Computed values

Q: What does GGA-PBEsol give for N at the coincidence-type interphase boundary between (111)-oriented Cu and (0001)-oriented, Ta-terminated trigonal Ta2N (one solute atom per 0.72 nm², matched at 13:9 surface cells, rotated by 13.9°, Ta2N strained by -1.2% and -1.2%) (remark: the same calculation in r2SCAN missed its lab check; an idealized interface, with no sites tried inside the Ta2N; the conductor would break within itself first)?
A: The Rice-Wang change in the work of separation per solute atom (negative if embrittling) (solute on the Cu fracture surface) is 1.84 eV.

Q: What does RPBE give for As substituting for Si at the coincidence interface of tetragonal MoSi2(110) with β-Si3N4(0001) (one solute atom per 0.53 nm², matched at 3:1 surface cells, rotated by 29.9°, Si3N4 strained by 3.1% and 2.8%) (remark: the same calculation in r2SCAN missed its lab check; an idealized interface, with no sites tried inside the Si3N4; the fracture surfaces are metastable)?
A: The Rice-Wang change in the work of separation per solute atom (negative if embrittling) (solute on the MoSi2 fracture surface) is 0.04 eV.

Q: What does r²SCAN give for Cl at the Σ9 (221)[1-10] symmetric tilt grain boundary in fcc Rh (one solute atom per 0.87 nm²) (remark: only its sign was checked against measurements; the host has moments that may be an artifact)?
A: The Rice-Wang change in the work of separation per solute atom (negative if embrittling) (solute left where the cleavage finds it) is -2.97 eV and the change in the work of separation per area (solute left where the cleavage finds it) is -0.55 J/m².

Q: What does r²SCAN give for substitutional Ta at the Al site of the Σ5 (310)[001] symmetric tilt grain boundary in CsCl-type RuAl (one solute atom per 0.84 nm²) (remark: not checked against measurements)?
A: The Rice-Wang change in the work of separation per solute atom (negative if embrittling) (solute at its most stable site on either fracture surface) is -0.13 eV, the change in the work of separation per area (solute at its most stable site on either fracture surface) is -0.02 J/m² and the free-surface segregation energy from a substitutional site in bulk RuAl (negative if bound) (solute at its most stable site on either fracture surface) is 0.19 eV.

Q: What does RPBE give for H segregated at the Σ3 (111)[1-10] symmetric tilt grain boundary in fcc Ir (one solute atom per 0.77 nm²) (remark: only its sign in r2SCAN was checked against measurements)?
A: The Rice-Wang change in the work of separation per solute atom (negative if embrittling) (solute left where the cleavage finds it) is -1.38 eV.

Q: What does r²SCAN give for the S_Si substitutional defect at the (110) twin boundary in MnP-type NiSi (one solute atom per 0.68 nm²) (remark: not checked against measurements; the fracture surfaces are metastable)?
A: The Rice-Wang change in the work of separation per solute atom (negative if embrittling) (solute at its most stable site on either fracture surface) is -2.33 eV, the change in the work of separation per area (solute at its most stable site on either fracture surface) is -0.55 J/m² and the free-surface segregation energy from a substitutional site in bulk NiSi (negative if bound) (solute at its most stable site on either fracture surface) is -2.63 eV.

Q: What does r²SCAN give for phosphorus at the coincidence-lattice interface of rhodium (111) with the nitrogen-terminated (0001) face of WC-type TaN (one solute atom per 1.00 nm², matched at 16:13 surface cells, rotated by 13.9°, TaN strained by 1.5% and 1.5%) (remark: this method missed its lab check; an idealized interface, with no sites tried inside the TaN; the host has moments that may be an artifact; the fracture surfaces are metastable)?
A: The Rice-Wang change in the work of separation per solute atom (negative if embrittling) (solute on the TaN fracture surface) is 0.08 eV and the change in the work of separation per area (solute on the TaN fracture surface) is 0.01 J/m².

Q: What does r²SCAN give for Re segregated at the Σ9 (114)[1-10] symmetric tilt grain boundary in bcc Mo (one solute atom per 0.84 nm²) (remark: only its sign was checked against measurements)?
A: The Rice-Wang change in the work of separation per solute atom (negative if embrittling) (solute left where the cleavage finds it) is 0.72 eV and the change in the work of separation per area (solute left where the cleavage finds it) is 0.14 J/m².

Task: estimate the RPBE+D4 result for O at the coherent Cu(111)–2 ML h-BN interface (one solute atom per 0.66 nm², matched at 1:1 surface cells, rotated by 0°, BN strained by 0.7% and 0.7%) (remark: the same calculation in r2SCAN missed its lab check; an idealized interface, with no sites tried inside the BN; includes a transfer of charge that parted faces wouldn't have).
Answer: Rice-Wang change in the work of separation per solute atom (negative if embrittling) (solute on the BN fracture surface) 2.91 eV

Q: What does r²SCAN give for Cu substituting for Al at the Σ9 (221)[1-10] symmetric tilt grain boundary in CsCl-type NiAl (one solute atom per 0.74 nm²) (remark: not checked against measurements; the cut leaves faces that lie above the crystal's plain ones)?
A: The Rice-Wang change in the work of separation per solute atom (negative if embrittling) (solute at its most stable site on either fracture surface) is -0.05 eV, the change in the work of separation per area (solute at its most stable site on either fracture surface) is -0.01 J/m² and the free-surface segregation energy from a substitutional site in bulk NiAl (negative if bound) (solute at its most stable site on either fracture surface) is -0.17 eV.

Q: What does RPBE give for interstitial F at the metastable form of the coincidence interface of Al-terminated θ-CuAl2(001) with Ta-terminated WC-type TaN(0001) (one solute atom per 1.08 nm², matched at 3:15 surface cells, rotated by 15°, TaN strained by 0.1% and -3.7%) (remark: the same calculation in r2SCAN missed its lab check; an idealized interface, with no sites tried inside the TaN; the clean interface may be only metastable; the conductor would break within itself first; the fracture surfaces are metastable)?
A: The Rice-Wang change in the work of separation per solute atom (negative if embrittling) (solute on the CuAl2 fracture surface) is -0.99 eV.

Task: estimate the r²SCAN result for P substituting for Al at the (112)[1-10] symmetric tilt grain boundary in θ-CuAl2 (one solute atom per 0.83 nm²) (remark: not checked against measurements; the fracture surfaces are metastable).
Answer: Rice-Wang change in the work of separation per solute atom (negative if embrittling) (solute at its most stable site on either fracture surface) -1.37 eV, change in the work of separation per area (solute at its most stable site on either fracture surface) -0.27 J/m² and free-surface segregation energy from a substitutional site in bulk CuAl2 (negative if bound) (solute at its most stable site on either fracture surface) -1.65 eV

Q: What does GGA-PBEsol give for F-segregated Mo(001)/TiN(001) coincidence interface (one solute atom per 0.79 nm², matched at 8:9 surface cells, rotated by 45°, TiN strained by -0.7% and -0.7%) (remark: the same calculation in r2SCAN missed its lab check; an idealized interface, with no sites tried inside the TiN)?
A: The Rice-Wang change in the work of separation per solute atom (negative if embrittling) (solute on the Mo fracture surface) is -2.23 eV.

Task: estimate the r²SCAN result for Cl at the Σ5 (001) twist grain boundary in fcc Cu (one solute atom per 0.64 nm²) (remark: only its sign was checked against measurements).
Answer: Rice-Wang change in the work of separation per solute atom (negative if embrittling) (solute at its most stable site on either fracture surface) -3.09 eV and change in the work of separation per area (solute at its most stable site on either fracture surface) -0.77 J/m²

Task: estimate the r²SCAN result for Cr at the (10-12)[1-210] symmetric tilt grain boundary in hcp Ru (one solute atom per 0.69 nm²) (remark: only its sign was checked against measurements).
Answer: Rice-Wang change in the work of separation per solute atom (negative if embrittling) (solute left where the cleavage finds it) 0.10 eV and change in the work of separation per area (solute left where the cleavage finds it) 0.02 J/m²

Q: What does r²SCAN give for interstitial N at the coincidence interface of tetragonal MoSi2(110) with N-terminated TiN(111) (one solute atom per 0.71 nm², matched at 4:9 surface cells, rotated by 0.1°, TiN strained by 0.9% and 0.6%) (remark: this method missed its lab check; an idealized interface, with no sites tried inside the TiN; the fracture surfaces are metastable)?
A: The Rice-Wang change in the work of separation per solute atom (negative if embrittling) (solute on the MoSi2 fracture surface) is -0.98 eV and the change in the work of separation per area (solute on the MoSi2 fracture surface) is -0.22 J/m².